First-principles data

gaseous Ru(CO)4(py) (name: tetracarbonyl(pyridine)ruthenium) was studied in ωB97M-V//ωB97X-D3(BJ), where its energy change on structural relaxation of the cation after vertical ionization equals -1.02 eV and its adiabatic minus vertical energy of the anion (relaxed anion is a loose complex of fragments) equals -0.50 eV.
gaseous CoCp(CO)(py) (name: carbonyl(cyclopentadienyl)(pyridine)cobalt) was studied in ωB97M-V//ωB97X-D3(BJ) (remark: a ground state's spin is unsure), where its energy change on structural relaxation of the cation after vertical ionization equals -0.63 eV.
gaseous SbH(iPr)2 (name: hydridodiisopropylantimony) was studied in ωB97M-V//ωB97X-D3(BJ), where its energy change on structural relaxation of the cation after vertical ionization equals -0.46 eV.
Within ωB97M-V//ωB97X-D3(BJ), gaseous Cr(CO)5(PH3) (name: pentacarbonyl(phosphine)chromium) is found to have an energy change on structural relaxation of the cation after vertical ionization of -0.46 eV.